crystal & case & method & remark & thermochemical threshold energy at 0 K [eV] \\
\hline
gas-phase dissociative electron attachment e⁻ + ZnEt(NMe2) → Zn(NMe2)⁻ + C2H5 & - & CCSD(T)//ωB97X-D3(BJ) & not checked against measurements & 1.69 \\
the gas-phase ion-pair formation e⁻ + AlCl2(SH) → AlCl(SH)⁺ + Cl⁻ + e⁻ & - & r2SCAN-D4//ωB97X-D3(BJ) & not checked against measurements & 8.93 \\
the gas-phase ion-pair formation e⁻ + Ta(NtBu)(NEtMe) → Ta(NEtMe)⁻ + NtBu⁺ (rearranged) + e⁻ & - & r2SCAN-D4//ωB97X-D3(BJ) & not checked against measurements & 11.47 \\
the gas-phase dissociative ionization e⁻ + AlMe2(CH2SiMe3) → AlMe2⁺ + CH2SiMe3 + 2 e⁻ & - & ωB97M-V//ωB97X-D3(BJ) & not checked against measurements & 9.71 \\
WF$_4$(NH$_2$) + F⁻ channel of DEA to gaseous WF$_5$(NH$_2$) & - & B2GP-PLYP-D3(BJ)//ωB97X-D3(BJ) & not checked against measurements & 1.06 \\
gas-phase ion-pair formation e⁻ + c-C4HF7 → C4HF6⁺ (SMILES F[C]1C(F)C(F)(F)C1(F)F) + F⁻ + e⁻ & parent molecule: heptafluorocyclobutane & r2SCAN-D4//ωB97X-D3(BJ) & not checked against measurements & 10.96 \\
the gas-phase dissociative electron attachment e⁻ + Mo(NtBu)(OH) → Mo(OH) + NtBu⁻ & - & B2GP-PLYP-D3(BJ)//ωB97X-D3(BJ) & not checked against measurements & 4.96 \\
gas-phase dissociative electron attachment e⁻ + GaMe2(OMe) → GaMe2⁻ + OCH3 & - & B2GP-PLYP-D3(BJ)//ωB97X-D3(BJ) & not checked against measurements & 3.19 \\
gas-phase ion-pair formation e⁻ + MoOCl(OMe) → MoO(OMe)⁺ + Cl⁻ + e⁻ & - & PBE0-D3(BJ)//ωB97X-D3(BJ) & not checked against measurements & 8.48 \\
the gas-phase dissociative ionization e⁻ + FeI(CO)3 → Fe(CO)3 + I⁺ + 2 e⁻ & - & ωB97M-V//ωB97X-D3(BJ) & not checked against measurements; includes a large, rough spin-orbit shift; a ground state's spin is unsure & 12.82 \\
gas-phase ion-pair formation e⁻ + TeCl(NMe2) → TeCl⁻ + NMe2⁺ + e⁻ & - & CCSD(T)//ωB97X-D3(BJ) & not checked against measurements; a ground state's spin is unsure; the ion is taken intact, though it has a lower isomer & 8.65 \\
gas-phase dissociative ionization e⁻ + W(iPr)F5 → W(iPr)F4 + F⁺ + 2 e⁻ & - & PBE0-D3(BJ)//ωB97X-D3(BJ) & not checked against measurements & 21.66 \\